DFT results

Mo (space group #229), (110) face, film thickness 4.4 Å by revPBE → electronic density of states near the Fermi level (within about 0.2 eV) 1.043 states/eV per atom
NiBi2 (space group C2/m) by DFT-LDA → electronic density of states near the Fermi level (within about 0.2 eV) 0.485 states/eV per atom
rhombohedral Sb, (0001) face, film thickness 11.1 Å by DFT (PBEsol) (remark: doubtful) → electronic density of states near the Fermi level (within about 0.2 eV) 0.075 states/eV per atom
NiSi2 (space group #225), (111) face, film thickness 15.6 Å by r2SCAN meta-GGA → electronic density of states near the Fermi level (within about 0.2 eV) 0.306 states/eV per atom
ε-Fe, (0001) face, film thickness 7.7 Å by DFT-LDA (remark: doubtful) → electronic density of states near the Fermi level (within about 0.2 eV) 1.633 states/eV per atom
Co2CrSi (space group #225) by optB88-vdW → electronic density of states near the Fermi level (within about 0.2 eV) 0.542 states/eV per atom, average electron speed at the Fermi level 1.965 10⁵ m/s, largest local spin magnetic moment μ_spin 1.978 Bohr magnetons
Si2CGe (space group P3m1), (11-20) surface, 3.4 Å film by DFT (PBE) → electronic density of states near the Fermi level (within about 0.2 eV) 0.105 states/eV per atom
Ru3Sb (space group #221), (111) face, film thickness 4.5 Å by DFT (PBEsol) → electronic density of states near the Fermi level (within about 0.2 eV) 1.617 states/eV per atom
PdPtSi2 (space group #31), (100) face, film thickness 3.6 Å by revPBE → electronic density of states near the Fermi level (within about 0.2 eV) 0.625 states/eV per atom
BiNiP (space group #29), (100) face, film thickness 9.0 Å by DFT (PBE) → electronic density of states near the Fermi level (within about 0.2 eV) 0.448 states/eV per atom
3C-Ag by r2SCAN+rVV10 → electronic density of states near the Fermi level (within about 0.2 eV) 0.264 states/eV per atom, average electron speed at the Fermi level 14.50 10⁵ m/s
B2 AlCo, (110) face, film thickness 10.1 Å by r2SCAN meta-GGA → electronic density of states near the Fermi level (within about 0.2 eV) 0.548 states/eV per atom
bct Sn (space group #139) by DFT (PBE) → electronic density of states near the Fermi level (within about 0.2 eV) 0.537 states/eV per atom, average electron speed at the Fermi level 15.00 10⁵ m/s
NbW (space group #65), (010) face, film thickness 13.5 Å by r2SCAN+SOC → electronic density of states near the Fermi level (within about 0.2 eV) 0.749 states/eV per atom
ZrLi (space group P4/nmm), (100) surface, 4.5 Å film by r2SCAN meta-GGA → electronic density of states near the Fermi level (within about 0.2 eV) 0.974 states/eV per atom
2H-NbS2 (space group #194) by rSCAN → electronic density of states near the Fermi level (within about 0.2 eV) 0.845 states/eV per atom